Computed values

Q: What does Boltzmann equation in r2SCAN+rVV10 give for triclinic ZnAuGaS3 (P1, triclinic)?
A: The share of the lattice thermal conductivity that is tunnelling between modes at 300 K by the Boltzmann equation in r2SCAN is 8.29 %, the ratio of the best direction's lattice thermal conductivity to the worst's at 300 K by the Boltzmann equation in r2SCAN is 2.14, the lattice thermal conductivity in its worst direction at 300 K by the Boltzmann equation in r2SCAN is 0.71 W/(m K), the mean width of the phonons, as a share of their frequency, at 300 K by the Boltzmann equation in r2SCAN is 4.73 %, the mean lattice thermal conductivity at 300 K by the Boltzmann equation in r2SCAN is 1.15 W/(m K) and the mean lattice thermal conductivity in r2SCAN with dispersion forces at 300 K in grains of 20 nm is 0.727 W/(m K).